Formula  Space group  Case  Method  Remark  Result  expt.
VRh<sub>2</sub>  -  (100)-oriented film, thickness ≈ 10 Å, Cu substituted for the outermost Rh  DFT-r2SCAN  -  vacuum work function 4.59 eV  -
hexagonal LaGaAl  P6<sub>3</sub>/mmc  Ge substituting for Ga, 1 of 8 replaced  MS-PBEl  -  density of states within about 0.4 eV of the Fermi energy 0.552 states/eV per atom  -
tetragonal PdCuAl<sub>2</sub>  P4/mmm  neutral Cu-on-Pd antisite, pure-element reservoirs, 32-atom supercell  rMS-RPBEl  doubtful: it includes the strain energy of another functional's geometry  E<sub>form</sub> 1.54 eV  -
monoclinic Sn<sub>2</sub>Pb<sub>19</sub>S<sub>15</sub>Se<sub>6</sub>  Cm  far configuration  HISS  -  calculated largest energy gap near the Fermi level 0.664 eV; calculated energy gap between occupied and unoccupied states 0.664 eV  -
1T'-TaTe2  C2/m  Hf substituting for Ta (site 1 of 2), 1 in 9  HSE06+D3(BJ)  -  density of states within about 0.4 eV of the Fermi energy 0.307 states/eV per atom  -
tetragonal AgZn<sub>2</sub>AlS<sub>4</sub>  I-42m  Cd substituting for Zn, 1 of 8 replaced  DFT-PBEsol  -  calculated largest energy gap near the Fermi level 1.725 eV; calculated energy gap between occupied and unoccupied states 1.725 eV  -
CaMgTi2O6  R3  neutral O vacancy (4-fold site), 40-atom cell  SCAN  -  calculated largest energy gap near the Fermi level 2.950 eV; calculated energy gap between occupied and unoccupied states 0.959 eV  -
VB2  -  (10-11) film, about 8 Å thick  mBEEF  -  vacuum work function 4.67 eV  -
monoclinic La<sub>3</sub>Ni<sub>4</sub>Ga<sub>2</sub>  C2/m  -  DFT-r2SCAN  -  E<sub>f</sub> -0.49 eV per atom  -
orthorhombic In<sub>3</sub>AlAs<sub>4</sub>  Amm2  -  DFT-r2SCAN  -  calculated E<sub>gap</sub> 0.57 eV  -
Np  P4/nmm  (100) surface, 9.1 Å film  DFT-r2SCAN  -  calculated E<sub>gap</sub> 0.00 eV  bulk Np (β, P4/nmm): band gap 0 eV (metallic, no gap)
orthorhombic Y<sub>2</sub>Au<sub>3</sub>Zn<sub>4</sub>Al  C222  Cu substituting for Au (8-fold site), 1 of 9 replaced  SG4  -  density of states within about 0.4 eV of the Fermi energy 0.471 states/eV per atom  -
tetragonal CaLaCo<sub>4</sub>P<sub>4</sub>  P4/mmm  (101)-oriented surface, slab thickness = 14.2 Å  vdW-DF-C09  doubtful: it includes the strain energy of another functional's geometry  surface energy per unit area 1.71 J/m2  -
orthorhombic Ti<sub>2</sub>VSi<sub>6</sub>  C222  neutral Ti vacancy, simulation box of 36 atoms  BEEF-vdW  -  density of states within about 0.4 eV of the Fermi energy 0.410 states/eV per atom  -
Sr3RuSb2O6  P-3m1  -  BLYP  doubtful: it includes the strain energy of another functional's geometry  E<sub>f</sub> -1.71 eV per atom  -
trigonal BaIrGaO<sub>6</sub>  P312  (11-20)-oriented surface, slab thickness = 10.4 Å  DFT-PBEsol  -  CBM depth below vacuum 5.63 eV  -